crystal; symmetry; functional; result
alumotantite (aluminum orthotantalate); -; r2SCAN; "r2SCAN full-QHA average linear CTE at 300 K 4.4 ppm/°C; fraction of the positive contribution to thermal expansion canceled by modes with negative Grüneisen parameters at 300 K (r2SCAN) 3 %; κ_lat/α_linear (r2SCAN, 300 K) 2.57 MW/m"
Mn3B4; Immm; r2SCAN; "r2SCAN full-QHA average linear CTE at 300 K 7.6 ppm/°C; fraction of the positive contribution to thermal expansion canceled by modes with negative Grüneisen parameters at 300 K (r2SCAN) 0.00 %"
Ga1 O3 Sr1; Pm-3m; r2SCAN; "r2SCAN full-QHA average linear CTE at 300 K 13.3 ppm/°C; fraction of the positive contribution to thermal expansion canceled by modes with negative Grüneisen parameters at 300 K (r2SCAN) 0.00 %; Eα² at 300 K (Young's modulus E, mean linear CTE α from r2SCAN) 14.0 J/(m³ K²)"
B1 Rh6 Zr2; Fm-3m; r2SCAN; "r2SCAN full-QHA average linear CTE at 300 K 7.9 ppm/°C; fraction of the positive contribution to thermal expansion canceled by modes with negative Grüneisen parameters at 300 K (r2SCAN) 0.00 %; abs(mean αL(300–1000 K) − 8 × 10⁻⁶/K) by r²SCAN 0.2 ppm/°C"